Relaxed structures from a DFT study of Ag at the (11-24)[1-100] symmetric tilt grain boundary in hcp Ru

They can include metastable forms and reference structures, such as a clean host or a free molecule. Learned potentials proposed many of the starting structures, and made any amorphous part.

A bicrystal and its third vector (AgRu119), relaxed in r2SCAN:
120
Lattice="4.6836 -6.8859 0 4.6836 6.8859 0 0.0001 0 25.8134" pbc="T T T"
Ru 4.289 -2.729 0
Ru 2.738 0.711 0
Ru 7.419 0.711 0
Ru 4.29 4.156 0
Ru 5.077 -5.182 1.162
Ru 1.948 -1.74 1.163
Ru 6.634 -1.738 1.163
Ru 5.075 1.705 1.162
Ru 4.276 -0.72 1.779
Ru 2.749 2.722 1.778
Ru 7.434 2.723 1.778
Ru 4.276 6.166 1.781
Ru 5.043 -3.056 2.617
Ru 1.983 0.384 2.62
Ru 6.666 0.387 2.616
Ru 5.043 3.829 2.619
Ru 4.254 -5.437 3.56
Ru 2.772 -1.993 3.558
Ru 7.454 -1.997 3.56
Ru 4.254 1.447 3.56
Ru 5.074 -0.932 4.336
Ru 1.953 2.51 4.335
Ru 6.636 2.515 4.333
Ru 5.072 5.956 4.333
Ru 4.3 -3.318 5.187
Ru 2.724 0.126 5.191
Ru 7.408 0.128 5.188
Ru 4.302 3.57 5.188
Ru 5.082 -5.69 6.007
Ru 1.945 -2.252 6.01
Ru 6.631 -2.246 6.006
Ru 5.078 1.191 6.011
Ru 4.29 -1.199 6.879
Ru 2.732 2.243 6.878
Ru 7.422 2.244 6.876
Ru 4.288 5.685 6.876
Ru 5.064 -3.573 7.696
Ru 1.959 -0.134 7.697
Ru 6.639 -0.131 7.685
Ru 5.065 3.31 7.696
Ru 4.3 -5.957 8.546
Ru 7.415 -2.514 8.544
Ru 4.29 0.932 8.541
Ru 2.733 -2.511 8.553
Ru 5.105 -1.443 9.337
Ru 1.913 2.01 9.343
Ru 6.606 1.997 9.326
Ru 5.108 5.437 9.323
Ru 7.409 -0.378 10.216
Ru 4.32 -3.84 10.275
Ru 2.692 -0.384 10.27
Ru 4.317 3.045 10.276
Ru 5.073 0.714 11.036
Ru 5.08 -6.178 11.112
Ru 6.627 -2.769 11.055
Ru 1.92 -2.72 11.117
Ru 4.251 -1.739 11.741
Ru 2.738 1.723 11.746
Ru 7.41 1.757 11.739
Ru 4.311 5.172 11.742
Ru 5.09 -4.173 12.907
Ru 1.938 -0.719 12.907
Ag 6.629 -0.693 12.907
Ru 5.077 2.698 12.907
Ru 4.251 -1.739 14.073
Ru 2.738 1.723 14.068
Ru 7.411 1.757 14.075
Ru 4.312 5.171 14.072
Ru 5.08 -6.178 14.703
Ru 1.921 -2.72 14.696
Ru 6.628 -2.769 14.759
Ru 5.073 0.714 14.778
Ru 4.32 -3.84 15.539
Ru 2.692 -0.384 15.544
Ru 4.317 3.045 15.538
Ru 7.409 -0.378 15.598
Ru 5.105 -1.443 16.477
Ru 1.912 2.01 16.472
Ru 6.606 1.997 16.488
Ru 5.108 5.437 16.491
Ru 4.3 -5.957 17.268
Ru 2.733 -2.511 17.26
Ru 7.415 -2.514 17.27
Ru 4.289 0.932 17.273
Ru 5.064 -3.573 18.118
Ru 1.959 -0.134 18.117
Ru 6.639 -0.131 18.129
Ru 5.065 3.311 18.118
Ru 4.289 -1.199 18.934
Ru 2.732 2.242 18.936
Ru 7.422 2.244 18.938
Ru 4.288 5.685 18.938
Ru 5.081 -5.69 19.807
Ru 1.945 -2.252 19.804
Ru 6.63 -2.246 19.808
Ru 5.078 1.191 19.803
Ru 4.3 -3.318 20.627
Ru 2.724 0.126 20.623
Ru 7.408 0.128 20.626
Ru 4.302 3.57 20.626
Ru 5.073 -0.932 21.478
Ru 1.952 2.51 21.479
Ru 6.636 2.515 21.481
Ru 5.072 5.956 21.481
Ru 4.254 -5.437 22.254
Ru 2.772 -1.994 22.256
Ru 7.454 -1.998 22.254
Ru 4.254 1.447 22.254
Ru 5.043 -3.056 23.198
Ru 1.983 0.384 23.194
Ru 6.666 0.387 23.198
Ru 5.043 3.829 23.195
Ru 4.277 -0.72 24.035
Ru 2.749 2.722 24.036
Ru 7.434 2.722 24.036
Ru 4.276 6.166 24.033
Ru 5.078 -5.182 24.652
Ru 1.949 -1.74 24.651
Ru 6.635 -1.738 24.651
Ru 5.076 1.705 24.651

A bicrystal and its third vector (AgRu59), relaxed in r2SCAN:
60
Lattice="4.6836 0 0 0 6.8859 -0.0001 0.0003 -0.0005 25.8538" pbc="T T T"
Ru 2.739 0.713 0.001
Ru 4.292 4.158 0.001
Ru 0.396 1.707 1.162
Ru 1.952 5.15 1.164
Ru 2.75 2.725 1.774
Ru 4.278 6.169 1.779
Ru 1.985 0.387 2.619
Ru 0.361 3.832 2.618
Ru 4.254 1.455 3.558
Ru 2.773 4.896 3.557
Ru 1.954 2.519 4.331
Ru 0.39 5.962 4.331
Ru 2.726 0.132 5.187
Ru 4.301 3.574 5.183
Ru 0.397 1.197 6.012
Ru 1.947 4.641 6.007
Ru 2.736 2.247 6.875
Ru 4.29 5.69 6.876
Ru 0.382 3.315 7.695
Ru 1.956 6.755 7.684
Ru 4.297 0.937 8.538
Ru 2.735 4.378 8.545
Ru 1.923 2.016 9.34
Ru 0.419 5.45 9.334
Ru 2.718 6.52 10.216
Ru 4.315 3.046 10.282
Ru 0.385 0.711 11.042
Ru 1.94 4.126 11.057
Ru 2.737 1.749 11.758
Ru 4.27 5.146 11.76
Ru 0.409 2.688 12.929
Ag 1.938 6.2 12.927
Ru 2.739 1.746 14.097
Ru 4.271 5.142 14.094
Ru 0.385 0.707 14.813
Ru 1.941 4.122 14.797
Ru 4.316 3.042 15.574
Ru 2.719 6.516 15.639
Ru 1.924 2.012 16.515
Ru 0.42 5.445 16.52
Ru 4.298 0.933 17.317
Ru 2.736 4.373 17.31
Ru 0.383 3.311 18.16
Ru 1.957 6.751 18.171
Ru 2.737 2.243 18.98
Ru 4.292 5.686 18.979
Ru 0.399 1.193 19.843
Ru 1.948 4.637 19.848
Ru 2.727 0.128 20.668
Ru 4.302 3.57 20.671
Ru 1.955 2.515 21.523
Ru 0.391 5.958 21.523
Ru 4.255 1.451 22.296
Ru 2.774 4.892 22.298
Ru 1.986 0.383 23.236
Ru 0.362 3.829 23.237
Ru 2.751 2.722 24.08
Ru 4.28 6.166 24.076
Ru 0.397 1.704 24.693
Ru 1.953 5.147 24.691
